With DFT-r2SCAN, we obtain for a Ga atom (bonded to 4 O; 2.60 Å from the defect) at interstitial H (charge -1; as a hydroxyl; nearest metals Ga at 2.5 Å, Zn at 2.6 Å, Ga at 2.6 Å, In at 2.8 Å and Ga at 3.0 Å) in amorphous InGaZnO4 (cooled at 270 K/ps) (remark: such values missed their lab check; a learned potential made the glass; metals trap two of the electrons, and in HSE06 such forms are almost never as stable as charge +1; includes a lasting rearrangement of the glass) a ⁷¹Ga QCC (C_Q) of -18.1 MHz and a η_Q of 0.07.